According to MACE-MPA-0 (machine-learned potential), In substituting for Sn in VSnS2Se2 in P-3m1 (1 in 4) (remark: doubtful: it includes the strain energy of another functional's geometry) has a ΔE_sub of 0.01 eV.

According to r2SCAN, a neutral v_C center (site 1 of 2) in monoclinic C2 Ge13 Sn1 in #8 (supercell size: 48 atoms, reference: pure elements) has an E_f of -2.06 eV.